RPBE predicts that H adatom on clean TaC(100) (coverage of 0.78 nm⁻²) has a shortest bond from adsorbate H to surface Ta of 1.83 Å.
r2SCAN+rVV10 predicts that C2H6 adsorbed on clean cubic TaN(100) (distorted) (not dissociated, surface concentration 0.65E14 cm-2) (remark: the thin slab distorts; the surface is metastable, as it has a lower form) has a shortest bond from adsorbate H to surface Ta of 2.49 Å, a largest change in C-H bond length on adsorption of 0.010 Å and a largest change in C-C bond length on adsorption of -0.001 Å.